Computed values

## Ga on In's site with added H near the interface of amorphous HfO2 on amorphous In2O3, 3.1 Å into the amorphous In2O3 from interface 1
TASK results
remark: one site in one model; a metastable level in HSE06; the glass itself may hold the carrier; the same calculation in HSE06 missed its lab check
defect level (+3/+2) above E_V of a-In2O3: 1.03 eV
defect level (+2/+1) above E_V of a-In2O3: 0.00 eV